First-principles data

the cobalt boride Co4B3 in C2/c, No. 15 (-3% uniaxial strain along [010]) was studied in PET-OMat-S (machine-learned potential), where its strain-induced change in total energy equals 6.158 meV per atom and its uniaxial normal stress (compression negative) equals -7.815 GPa.
GaAl3As4 in P-4m2 was studied in GW (G0W0 from PBE), where its calculated bandgap equals 1.9 eV. Experimentally, Ga0.25Al0.75As (alloy, F-43m) has a band gap of 2.0 eV (300 K, indirect, Schottky barrier photoresponse).
CoNi3Al4 intermetallic in R-3m, No. 166 (+3% biaxial strain in the (0001) plane, other dimensions held) was studied in PBE, where its DOS within ~0.2 eV of EF equals 0.531 states/eV per atom, its strain-induced change in total energy equals 25.75 meV per atom and its average in-plane normal stress (+ tensile, − compressive) equals 10.63 GPa.
Ti3Hf2C2N3 in I4/mmm, No. 139 (+2.4% biaxial strain in the (001) plane, other dimensions held) was studied in PET-OMat-S (machine-learned potential), where its strain-induced change in total energy equals 22.07 meV per atom and its average in-plane normal stress (+ tensile, − compressive) equals 12.64 GPa.
Within r²SCAN, Cd2AsI in R3m is found to have an enthalpy of formation of -0.4 eV/atom.
Within SevenNet-l3i5 (machine-learned potential), BaSrNCl in R3m, No. 160 is found to have a cell volume per atom of 26 Å3/atom.
Sc6Cr8Rh7Ga8 intermetallic in Fm-3m, No. 225 was studied in PBE, where its enthalpy of formation equals -0.3 eV/atom.
AlAsO4 in P3121 (+1.6% uniaxial strain along [0001], other dimensions held) was studied in HSE06@PBE, where its calculated bandgap equals 5.7 eV.
Within rVV10, HfMoTe4 in Pm is found to have a DOS within ~0.4 eV of EF of 0.425 states/eV per atom.
the cobalt nickel oxide CoNiO2 in P2/m, No. 10 (-2% biaxial strain in the (010) plane) was studied in CHGNet 0.3.0 (machine-learned potential) (remark: doubtful), where its strain-induced change in total energy equals 3.842 meV per atom and its average in-plane normal stress (+ tensile, − compressive) equals -3.280 GPa.
An isolated sheet of Zr2Se3S was studied in PBE0@PBE, where its calculated direct gap Eg,dir equals 2.053 eV.
Within PBEsol, Sn2GeTe3 in P-3m1, No. 164 is found to have a cell volume per atom of 29 Å3/atom.
Mg3ZnO4 in P4/mmm was studied in PET-OMat-S+D3(BJ) (machine-learned potential), where its isotropic shear modulus μ (Hill approximation) equals 109.7 GPa, its E_Hill equals 270.1 GPa, its E − E(R-3m) equals -0.56 meV per atom, its Hill-averaged Poisson ratio equals 0.232, its isotropic aggregate VP equals 8.431 km/s and its isotropic aggregate VS equals 4.983 km/s.
the sodium lutetium selenide NaLuSe2 in R-3m, No. 166 (on the lattice of NaLuS2) was studied in PBE, where its lowest zone-centre optic mode frequency (negative when imaginary) equals 125.0 cm-1.
Co3Fe intermetallic in Pm-3m, No. 221 was studied in r²SCAN, where its cell volume per atom equals 11 Å3/atom.
Within PBEsol, the gold palladium tin antimonide Au2PdSn2Sb in P-4m2, No. 115 (on the lattice of Au2InSn2Sb) (remark: doubtful) is found to have a DOS within ~0.2 eV of EF of 0.460 states/eV per atom.